Crystal, Symmetry, System, Method, Remark, Result, measured
Ti6IrZn, "Pm-3, cubic", -, r2SCAN, the magnetic order is undecided, maximum atomic magnetic moment μ_max 0.45 μ_B; magnetic polarization J 0.34 T; abs(P(EF)) 5 %; ferromagnetic stabilization energy relative to the lowest competing magnetic order 0.0 meV per magnetic atom, -
CaB2C6, "Cmcm, orthorhombic", -, r2SCAN, -, volume 11.4 Å³ per atom, -
BiPtSe, P213, (100) surface, RPBE, -, electron work function 4.29 eV, -
La32GeN31, "Pm-3m, cubic", -, r2SCAN, -, crystal density 6.78 g/cm³; E_compound − E_competing phases 55 meV atom⁻¹; cohesive energy 5.80 eV per atom; electronic DOS g(EF) 0.17 per eV per atom, -
LaCu3Cr4O12, "Im-3, cubic", -, r2SCAN, -, crystal density 6.23 g/cm³; E_compound − E_competing phases -5 meV atom⁻¹; cohesive energy 5.21 eV per atom, -
Mn3Pd4, "I4/mmm, tetragonal", -, r2SCAN, -, volume 14.8 Å³ per atom, -
LiPr2(CN2)2F3, "C2/c, monoclinic", -, r2SCAN, 4f moments left out, magnetic moment per atom 0.00 μB per atom, -
HoNi4In6, I-42m, "(101) surface, no spin", r2SCAN, -, surface energy γ 1.34 J m⁻², -
Pb7Ti12SnO32, Cm, "wavelength: 450, thickness: 1000, diameter: 30, bias: 2, gap: HSE06, bands: semilocal", "a photodiode's simulation (drift-diffusion, with HSE06's gap and AMSET on r2SCAN's bands)", -, photodiode cut-off frequency 2.44 GHz; QE at 450 nm 11 %; efficiency-bandwidth product 0.26 GHz; J_sat 1989.0 A/cm², -
Pr3Si2S8Br, "C2/c, monoclinic", -, HSE06, 4f levels left out, calculated bandgap 3.68 eV, -
NaAu6Ga4, "P-6m2, hexagonal", -, r2SCAN, -, volume 18.4 Å³ per atom, -
La8V7MoO32(1 0 0), "P1, triclinic", -, r2SCAN, may be polar, surface energy γ 0.56 J m⁻², -
Ge2Te2Se(1 5 1), "Cmc21, orthorhombic", -, r2SCAN+rVV10, -, surface energy γ 0.36 J m⁻², -
BaZnBe2O4(10-11), "P-62c, hexagonal", -, r2SCAN, -, surface energy γ 0.99 J m⁻², -
ScMoGe, I4/mmm, -, r2SCAN, -, magnetic moment per atom 0.00 μB per atom, -
Hf2Pt9Cd, P4/mmm, -, r2SCAN, -, crystal density 19.18 g/cm³; E_compound − E_competing phases 0 meV atom⁻¹; cohesive energy 6.29 eV per atom; electronic DOS g(EF) 0.61 per eV per atom, -
Ca6ThO8(2 1 0), "Fm-3m, cubic", -, r2SCAN, -, surface energy γ 1.02 J m⁻², -
MgGeP2, "I-42d, tetragonal", -, HSE06, -, calculated bandgap 2.07 eV, "MgGeP2 (sphalerite, F-43m): band gap 2.0 eV"
Ca2GaSnN, P21/m, (001) surface, r2SCAN, -, surface energy γ 0.59 J m⁻², -
NaTaN2, "I-42d, tetragonal", -, r2SCAN, -, compression modulus 72 GPa, -
η2-CuAl(0 1 0), -, -, the study of adsorption in HSE06 (starting from r2SCAN's structures), -, HSE06 ΔE_ads(S) -1.613 eV, -
Ge2Te2S, Fdd2, -, r2SCAN+rVV10, -, enthalpy of formation -0.14 eV per atom, -
Sc3TeSe, P21/m, (101) surface, r2SCAN, -, electron work function 3.30 eV, -
La12Y11AlO24(O2)12, "Cm, monoclinic", -, HSE06, -, calculated E_gap with SO coupling 5.12 eV, -